{"compound": "Ag2S3Te", "space_group": "Cc, No. 9", "system": "Ag-site Cd (Cd_Ag) (site 1 of 2), substitution level 1/12", "method": "r2SCAN meta-GGA", "theoretical maximum bandgap in the neighbourhood of the Fermi energy [eV]": 0.751, "theoretical gap between the highest occupied and lowest unoccupied levels [eV]": 0.000}
{"compound": "PtPd6Au", "space_group": "P4/mmm", "method": "HISS", "N(E) within ~0.4 eV of EF [states/eV per atom]": 0.998}
{"compound": "AuCu2Pd2", "space_group": "Cmcm, No. 63", "method": "vdW-DF3-opt2", "remark": "doubtful: the cell and its end members may not have kept one structure", "alloy formation enthalpy from the I4/mmm parent compounds Au3Cu2 and Pd3Cu2 [meV atom⁻¹]": -46.06}
{"compound": "La2Pt2Pd4B", "space_group": "I4/mmm", "method": "MVS", "N(E) within ~0.4 eV of EF [states/eV per atom]": 0.341}